DFT results

langasite-type ZrGa5La3O14; DFT (r2SCAN); 298 K rms displacement ⟨u_c²⟩^(1/2) of lanthanum atoms: 0.078 angstrom; root-mean-square displacement of lanthanum perpendicular to the c axis at 298 K: 0.082 angstrom; 298 K rms displacement ⟨u_c²⟩^(1/2) of gallium atoms: 0.071 angstrom; root-mean-square displacement of gallium perpendicular to the c axis at 298 K: 0.080 angstrom; 298 K rms displacement ⟨u_c²⟩^(1/2) of zirconium atoms: 0.065 angstrom; root-mean-square displacement of zirconium perpendicular to the c axis at 298 K: 0.075 angstrom
SrGeOS in Pbcm, No. 57; DFT (r2SCAN); rms vibrational amplitude of O in the a direction at 298 K: 0.131 angstrom; root-mean-square displacement of oxygen atoms along b at 298 K: 0.102 angstrom; 298 K rms displacement ⟨u_c²⟩^(1/2) of oxygen atoms: 0.086 angstrom; rms vibrational amplitude of S in the a direction at 298 K: 0.123 angstrom; root-mean-square displacement of sulfur atoms along b at 298 K: 0.104 angstrom; 298 K rms displacement ⟨u_c²⟩^(1/2) of sulfur atoms: 0.088 angstrom